Computed values

| Formula | Symmetry | Case | Method | Lattice strain perpendicular to the (0001) planes [%] |
|---|---|---|---|---|
| MgZnO2 | P3m1 | -1.5% biaxial strain in the (0001) plane | LDA | 1.692 |
| In3Al2P5 | R3m | +1.2% biaxial strain in the (0001) plane | PBE | -0.629 |